First-principles data

A vacancy of B in BN (space group F-43m) (charge -2, spin 1/2, about C3v symmetry, nucleus: B with 4 N at 1.47 to 1.60 Å, 3.06 Å from the atom with the most spin, mean of 6 alike) was studied in PBEsol on HSE06 geometries (remark: not a gapped ground state in this method), where its isotropic ¹¹B hyperfine coupling a equals -2.75 MHz, its axial ¹¹B hyperfine coupling b (A∥ = a + 2b) equals 0.65 MHz, its quadrupole coupling eQVzz/h of ¹¹B equals -1.24 MHz and its net spin on the atom (in its Voronoi cell) equals 0.000 electrons.